Formula	Space group	Functional	Result
Ga2AgLi	Fm-3m	MACE-MPA-0 (machine-learned potential)	shear modulus (Hill average) 9.01 GPa; Young's modulus (Hill average) 25.58 GPa; elastic constant C11 53.73 GPa; elastic constant C12 53.11 GPa; elastic constant C44 28.54 GPa; Poisson's ratio (Hill average) 0.420
ordered ZnTe0.5S0.25Se0.25	P1	Stillinger-Weber (force field)	bulk modulus 82 GPa